Ta2NbWIr (Fmm2) | r2SCAN+rVV10+SOC (remark: doubtful: it includes the strain energy of another functional's geometry) | formation energy referenced to the I4/mmm phases of Ta2W2Ir and Ta2Nb2Ir: -23.82 meV per atom
SnZn2Mg3 (P4/mmm), neutral Zn on the Sn site (Zn_Sn), 54-atom cell | r2SCAN+rVV10 | density of electronic states g(E) within roughly 0.4 eV on either side of the Fermi level: 0.320 states/eV per atom
Sr3B2O6 (R-3c), Si substituting for B, 1 in 8 | r2SCAN meta-GGA | substitution energy: 2.11 eV
OsCs2Cl5Br(100) surface (I4mm), 7.3 Å film | HSE06 hybrid DFT | calculated band gap: 1.55 eV
alpha-Pd3Nb, Sc substitutional on Pd (Sc_Pd) (site 1 of 2), 1 in 27 | PET-OMat-S (machine-learned potential) | substitution energy: 0.31 eV
Ir4Mg2SrSi4 (I-42m) | GGA-PBEsol | density of electronic states g(E) within roughly 0.4 eV on either side of the Fermi level: 0.381 states/eV per atom
Zr2CSi(100) surface (Pmn21), 4.8 Å film | PET-OMat-S (machine-learned potential) | γ_surf: 1.78 J/m2
La2Pd4Ge3As (P4mm), neutral La vacancy (next to 8 Ge and 8 Pd), 30-atom cell | r2SCAN meta-GGA | average outward movement of the atoms coordinating the defect site: -0.006 Å | largest displacement of a host atom: 0.037 Å
kullerudite (NiSe2), (001) facet, 3.6 Å film | r2SCAN meta-GGA | density of electronic states g(E) within roughly 0.2 eV on either side of the Fermi level: 0.192 states/eV per atom
YMn2B2 (I4/mmm), Ga substituting for B, 1 in 10 | r2SCAN meta-GGA | density of electronic states g(E) within roughly 0.4 eV on either side of the Fermi level: 0.469 states/eV per atom | near-EF spin polarization: -19.19 % | total spin moment per cell: 21.49 μ_B | largest local magnetic moment (spin contribution): 2.370 μ_B
Rh2IrTa3 (P4/mmm) | HSE06 hybrid DFT (remark: doubtful: it includes the strain energy of another functional's geometry) | heat of formation: -0.65 eV/atom
BeCdGe2As4 (I-4), In substituting for Cd, 1 in 5 | r2SCAN meta-GGA | substitution energy: 0.33 eV
Rh8W, thin film exposing the (110) face, about 11 Å thick ({100} on the underlying cubic axes), with Co for the outermost Rh | r2SCAN meta-GGA | density of electronic states g(E) within roughly 0.2 eV on either side of the Fermi level: 0.812 states/eV per atom | near-EF spin polarization: -16.53 % | largest local magnetic moment (spin contribution): 2.098 μ_B
Al7P2As5 (I-4m2), Be substitutional on Al (Be_Al) (site 2 of 4), 1 in 14 | r2SCAN meta-GGA | calculated width of the largest electronic gap close to EF: 1.593 eV | calculated energy gap between occupied and unoccupied states: 0.000 eV
WV8 (I4/mmm) | BEEF-vdW | density of electronic states g(E) within roughly 0.4 eV on either side of the Fermi level: 1.494 states/eV per atom
ordered In0.5Ga0.5S0.5Se0.5 (P3m1), free-standing 2D crystal, 2 layers | r2SCAN+D3(BJ)-ATM | me*: 0.20 m₀
VHf4C5 (R-3m), neutral missing C atom (Va_C) (site 2 of 3), 30-atom cell | vdW-DF2 | density of electronic states g(E) within roughly 0.4 eV on either side of the Fermi level: 0.226 states/eV per atom
CeTeCl(100) surface (P4/nmm), 6.6 Å film | PBEsol+D3(BJ) (remark: doubtful: it includes the strain energy of another functional's geometry) | γ_surf: 0.84 J/m2
TaCu2LiSe4 (P-42m), W substitutional on Ta (W_Ta), 1 in 4 | r2SCAN meta-GGA | total spin moment per cell: 0.998 μ_B | largest local magnetic moment (spin contribution): 0.628 μ_B
V6SnGe (Pm-3), neutral Sn vacancy, 32-atom cell | r2SCAN+rVV10 | density of electronic states g(E) within roughly 0.4 eV on either side of the Fermi level: 1.278 states/eV per atom
Al9Nb2Ta (C2/m) | PET-OMat-S (machine-learned potential) | heat of formation: -0.39 eV/atom
AuCaBa3 (R-3m), Na substitutional on Ca (Na_Ca), 1 in 7 | r2SCAN meta-GGA | lattice parameter along the a axis: 9.123 Å | unit-cell edge length c: 11.23 Å | average distance from the impurity site to the 12 nearest atoms: 4.590 Å | relative change in mean atomic volume: 0.118 %
In3GaSb4 (Amm2) | HSE06 hybrid DFT | calculated band gap: 0.32 eV
Zn2SnCdO4 (Pm), neutral Cd on the Zn site (Cd_Zn) (site 2 of 2), 32-atom cell | HSE06+D3(BJ) (remark: doubtful: a label or description may not fit the structure that was computed) | calculated width of the largest electronic gap close to EF: 1.206 eV | calculated energy gap between occupied and unoccupied states: 1.206 eV
RuMgO3 (P6322) | r2SCAN meta-GGA | density of electronic states g(E) within roughly 0.4 eV on either side of the Fermi level: 0.567 states/eV per atom | Hill-averaged shear modulus GH: 70.75 GPa | E_Hill: 181.5 GPa | elastic stiffness constant C11: 196.9 GPa | elastic stiffness constant C12: 93.34 GPa | elastic stiffness constant C13: 61.47 GPa
Mo5Nb (C2/m) | GGA-PBEsol (remark: without LO-TO splitting) | highest optical phonon frequency at Γ: 272 cm^-1
NbCo2 (Fd-3m), Fe substituting for Nb, 1 in 8 | r2SCAN meta-GGA (remark: doubtful: the cells may be in different spin or electronic states, so their differences needn't come from the stated change) | density of electronic states g(E) within roughly 0.4 eV on either side of the Fermi level: 1.037 states/eV per atom | total spin moment per cell: 29.15 μ_B
Mn5Co2 (C2/c) | MACE-MPA-0 (machine-learned potential) | atomic volume: 10.6 Å³/atom
GaNi2S3 (Cc), neutral Ga on the Ni site (Ga_Ni) (site 2 of 2), 36-atom cell | HSE06 hybrid DFT | density of electronic states g(E) within roughly 0.4 eV on either side of the Fermi level: 0.420 states/eV per atom
AuPtRh2Mg4 (R-3m) | MACE-MPA-0 (machine-learned potential) | elastic stiffness constant C44: 36.83 GPa | ν_VRH: 0.328 | longitudinal acoustic velocity (polycrystalline average): 4.257 km s⁻¹ | speed of sound (shear waves, polycrystal): 2.155 km s⁻¹ | Debye temperature from elastic wave velocities: 286.4 K
TiS3 (P21/m), Rh substitutional on S (Rh_S) (site 2 of 3), 1 in 24 | optB88-vdW | calculated energy gap between occupied and unoccupied states: 0.036 eV
Ti3AsN (Cmcm), neutral N on the As site (N_As), 30-atom cell | HSE06 hybrid DFT | density of electronic states g(E) within roughly 0.4 eV on either side of the Fermi level: 0.335 states/eV per atom